DFT results

| crystal | space group | method | calculated least direct gap [eV] |
|---|---|---|---|
| orthorhombic Cs3HgBr5 (cesium mercury bromide) | No. 62 | HSE06 | 3.38 |